DFT results

Crystal; Symmetry; Case; Functional; Result
W; Im-3m; Sn impurity on the (110) surface, Sn terrace adatom, non-reconstructed (5 4 -1) slab, steps ∥ [1-11], 11.6 Å terraces, 8.2 Å of step per adatom; PBEsol; "height h above the ideal (unrelaxed) terrace 2.13 Å; closest Sn-W contact 2.74 Å"
Cu; Fm-3m; Ga impurity on the (111) surface, unreconstructed vicinal (332) surface, close-packed B-type steps (triangular microfacet), terrace width 11.7 Å, Ga adatom in an fcc hollow site on the terrace, one per 7.6 Å of step length; PBEsol; "height h above the ideal (unrelaxed) terrace 1.87 Å; closest Ga-Cu contact 2.43 Å"
Al1 Ru1; Pm-3m; atomic chlorine adsorbed on the (110) surface, unreconstructed vicinal (5 4 -1) surface, step along [1-11], 10.9 Å terraces, one Cl per 10.3 Å of step, Cl at mid-terrace bonded to 2 terrace Al and 1 terrace Ru; PBEsol; "height h above the ideal (unrelaxed) terrace 1.86 Å; closest Cl-Al contact 2.48 Å"
Mo; Im-3m; Zn impurity on the (110) surface, unreconstructed vicinal (5 4 -1) surface, steps along [1-11], terrace width 11.5 Å, one Zn per 8.1 Å of step length, Zn substituting for a surface-layer Mo atom in the middle of the terrace; PBEsol; "height h above the ideal (unrelaxed) terrace 0.10 Å; closest Zn-Mo contact 2.76 Å"